DFT results

Compound & Case & Method & Remark & Average distance from O to its nearest neighbors [angstrom] & Shortest bond length around O [angstrom] & Largest first-shell O–neighbor separation [angstrom] & Magnitude of the O off-centring from the lattice site [angstrom] & Average nearest-neighbor distance of the replaced atom in the undoped crystal [angstrom] & Theoretical lattice-strain component of ΔE$_g$ upon doping [eV] \\
\hline
germanium (space group Fd-3m) substitutionally doped with oxygen to 3.4×10²⁰ atoms/cm³ (0.781 atomic percent) & periodic array of neutral dopants, at the undoped r2SCAN lattice, site symmetry mm2 & r2SCAN & not checked against measurements; another form is close in energy, and other methods may prefer it & 2.399 & 1.854 & 2.944 & 0.97 & 2.458 & 0.014 \\